| formula | system | method | remark | result |
|---|---|---|---|---|
| Hf2Si2O5N2 in the amorphous state | reaction Si-O + HBr → Si-Br + H-O of one molecule with one Si-O bond, for one 1.64 Å Si–O bond chosen for its low-energy transition state, attacked Si coordinated by 4 O, leaving O by 2 Si, Si–O–Si angle 135° | r2SCAN on r2SCAN+rVV10 geometries | the same calculation in r2SCAN+rVV10 missed its lab check on reaction energies; a learned potential made the glass; other bonds change too; the search is unsure in glasses with a metal; the molecule splits at another bond first | reaction energy (from the free gas and the empty glass, negative if favourable) 1.40 eV |
| amorphous HfO2 | reaction Hf-O + H2S → Hf-SH + H-O of one molecule with one Hf-O bond, at one 2.12 Å bond picked for a low transition state, with the attacked Hf bonded to 7 O, and the leaving O to 3 Hf at angles of 103° and 141° to the bond | r2SCAN+rVV10 | this method missed its lab check on reaction energies; a learned potential made the glass; other bonds change too; the search is unsure in glasses with a metal; the attacked bond doesn't fully break | reaction energy (from the free gas and the empty glass, negative if favourable) 0.60 eV |
| reaction Hf(NH2)Cp2Cl* → HfCp2(NH)Cl* + H* on Hf/N-terminated HfN(100) | - | rev-vdW-DF2 | this method puts whole depositions too far uphill | reaction energy (each species adsorbed separately) 0.12 eV |
| the reaction CH2NHC* → CHNHC* + H* on Co/Si-terminated CoSi2(110) | - | rev-vdW-DF2 | not checked against measurements | reaction energy (each species adsorbed separately) 0.04 eV |
| reaction ZrCp2Cl* → ZrCpCl* + (Cp)* on Si-terminated ZrSi2(021) (axes c < a < b) | - | RPBE//rev-vdW-DF2 | this method puts whole depositions too far uphill | reaction energy (each species adsorbed separately) -0.22 eV |
| otherwise clean Ge(001)-2×1 under −3.0% in-plane strain | reaction BH2* → BH* + H* (decomposition of an adsorbed fragment; the group's H moves to a surface Ge atom that is two bonds from its site, and its B atom bonds to a surface Ge atom that is bonded to its site) at the two atoms of one dimer (Ge-BH2 and Ge-H), in-plane supercell area 2.41 nm² | rev-vdW-DF2//r2SCAN+rVV10 | not checked against measurements; the surface rearranged as it relaxed | reaction energy (to the product, at the best site found) -0.04 eV |
| the reaction CH2NH2* → CH2* + NH2* on Al-terminated NiAl(100) | - | optB88-vdW//rev-vdW-DF2 | not checked against measurements | reaction energy (each species adsorbed separately) -1.30 eV |
| dissociation of adsorbed CH2CHCCCHCHC into adsorbed CHCHCCCHCHC and H on Ir(100) | - | optB88-vdW//rev-vdW-DF2 | not checked against measurements | reaction energy (each species adsorbed separately) -0.22 eV |